Computed values

HfSn$_2$GeO$_8$ in P-4m2, No. 115 was studied in r2SCAN-L, where its computed widest gap near the Fermi level equals 1.742 eV and its computed gap between filled and empty levels equals 1.742 eV.

Ta substituting for Zr in MgZrPd in P31m (1 in 9) was studied in MN15-L, where its density of states within about 0.4 eV of the Fermi level equals 0.900 states/eV per atom.

A (101)-oriented surface of Nb$_8$Ru in I4/mmm, No. 139 (12.3 Å film) was studied in WC (remark: doubtful: it includes the strain energy of another functional's geometry), where its surface energy equals 2.9 J/m2.

Within PBEsol, the (100) surface of TaGa2Al in I4/mmm (15.2 Å film) is found to have a surface energy of 1.8 J/m2.

TaMn2S6 in C2/m was studied in rVV10, where its density of states within about 0.2 eV of the Fermi level equals 0.426 states/eV per atom, its spin polarisation near the Fermi level equals -82.80 %, its shear modulus (Hill average) equals 26.39 GPa, its Young's modulus (Hill average) equals 65.71 GPa, its largest spin moment on one atom equals 2.532 μB and its Poisson's ratio (Hill average) equals 0.245.

ordered ScHf$_{0.25}$Zr$_{0.75}$IrCo in P-43m, No. 215 was studied in r2SCAN, where its computed band gap equals 0.0 eV.

Within SevenNet-l3i5 (machine-learned potential), orthorhombic BaCaHgBi2 in Cmc2_1, orthorhombic is found to have a lowest optical phonon at the zone centre (negative if imaginary) of 18.74 cm⁻¹.

As replacing N in Ti$_6$CN$_2$ in P4$_2$/mnm, No. 136 (1 in 8) was studied in HSE06, where its density of states within about 0.4 eV of the Fermi level equals 0.377 states/eV per atom.

Within r2SCANh, ordered Hf$_{0.75}$Zr$_{0.25}$O$_2$ in Pm, No. 6 is found to have an onset of strong absorption (10 per μm) of 6.229 eV, a reflectance at 589 nm of 14.98 %, a refractive index at 589 nm of 2.263, an extinction coefficient at 589 nm of 0.000, a refractive index at 193 nm of 3.031 and an extinction coefficient at 193 nm of 0.222.

A 2D slab of CoTeBr in C2/m, No. 12 (5 layers) was studied in r2SCAN+rVV10, where its electron affinity equals 4.5 eV.

Within HSE06, Si replacing P (site 6 of 7) in ordered Ga$_{0.5}$Al$_{0.5}$P$_{0.875}$As$_{0.125}$ in Cm, No. 8 (1 in 21) (remark: doubtful: the cell isn't fully relaxed) is found to have a substitution energy of 2.9 eV.

Within PBEsol, a neutral Bi vacancy in SmBi$_2$O$_4$Br in P4/mmm, No. 123 (32-atom cell, from the pure elements) is found to have a formation energy of 4.5 eV.

A (001)-oriented surface of BaIrO$_5$ in P-1, No. 2 (13.2 Å film) was studied in MS-PBEl, where its density of states within about 0.2 eV of the Fermi level equals 0.685 states/eV per atom.

Within rVV10, a neutral O vacancy (site 6 of 8) in ordered Cd$_{0.5}$Zn$_{0.5}$Sn$_3$O$_4$ in Pm, No. 6 (32-atom cell) is found to have a density of states within about 0.4 eV of the Fermi level of 0.116 states/eV per atom.

A (11-20)-oriented surface of Fe$_2$Co in P-6m2, No. 187 (3.6 Å film) was studied in HSE06, where its computed band gap equals 0.0 eV.

Within HSE06, PdAu$_2$Zn$_6$ in C2/m, No. 12 (remark: doubtful: it includes the strain energy of another functional's geometry) is found to have a formation energy of -0.3 eV/atom.

Within r2SCAN-L, Au replacing Cu in a sheet of Cu$_2$CrS$_4$ (1 in 8) is found to have an ionization potential of 5.4 eV.

LuCu$_2$O$_4$ in I4$_1$/a, No. 88 was studied in PBEsol+DMFT, where its largest lasting moment of a d shell in the paramagnet equals 0.326 μB, its largest instantaneous moment of a d shell equals 0.863 μB and its mass enhancement of the quasiparticles equals 2.066.

Within SCAN, A15 Ti$_3$Pt is found to have a density of states within about 0.4 eV of the Fermi level of 1.141 states/eV per atom.

Within LDA, Se replacing Te (site 2 of 2) in La$_4$GeTe$_3$ in Cmmm, No. 65 (1 in 12) is found to have a density of states within about 0.4 eV of the Fermi level of 0.417 states/eV per atom.

Cu$_3$Si$_2$ in R-3m, No. 166 was studied in PET-OMat-S (machine-learned potential), where its shear modulus (Hill average) equals 36.79 GPa, its Young's modulus (Hill average) equals 100.4 GPa, its elastic constant C11 equals 152.1 GPa, its elastic constant C12 equals 105.0 GPa, its elastic constant C13 equals 97.48 GPa and its elastic constant C33 equals 223.5 GPa.

Within r2SCAN, Mo7Ni in Im-3m is found to have a density of states within about 0.4 eV of the Fermi level of 0.840 states/eV per atom.

Within HSE06, BaCu$_4$P$_2$ in C2/m, No. 12 is found to have a density of states within about 0.4 eV of the Fermi level of 0.262 states/eV per atom.

Within HSE06, a neutral Hg vacancy in Ca$_2$HgI$_4$ in R-3m, No. 166 (28-atom cell) is found to have a computed widest gap near the Fermi level of 3.976 eV and a computed gap between filled and empty levels of 3.976 eV.

Au substituting for Pd in Rh7Pd in Fm-3m (1 in 4) was studied in MACE-MPA-0 (machine-learned potential), where its substitution energy equals 0.5 eV.

SrMgZn in P4/nmm, No. 129 was studied in r2SCAN, where its formation energy equals -0.2 eV/atom.

Within r2SCAN+D3(BJ), a sheet of Re2SSeTe2 in P-1 (2 layers) (remark: doubtful) is found to have an electron effective mass of 1.53 m_e.

A (110)-oriented surface of BNbO$_4$ in F-43m, No. 216 (5.4 Å film) was studied in PBEsol, where its ionization potential equals 5.2 eV.

A (110)-oriented surface of Ca$_3$ZrPd$_4$ in P4/mmm, No. 123 (7.2 Å film) was studied in r2SCAN, where its mean distance to the nearest neighbour equals 2.853 Å, its distance between the film's outermost nuclei equals 5.196 Å and its shortest distance between two atoms equals 2.655 Å.

Within PBEsol, In replacing Sc in ScCoBN in P4/nmm, No. 129 (1 in 8) is found to have a density of states within about 0.4 eV of the Fermi level of 0.326 states/eV per atom.

Within SOGGA, Cu replacing Ni (site 1 of 2) in RuPtNi$_2$Al$_4$ in P4/mmm, No. 123 (1 in 8) is found to have a substitution energy of 0.8 eV.

Pb replacing Al (next to 6 Al, 4 Ni and 4 Ru) in RuRhNiAl$_3$ in P4mm, No. 99 (16.7% Pb) was studied in N12, where its density of states within about 0.4 eV of the Fermi level equals 0.403 states/eV per atom.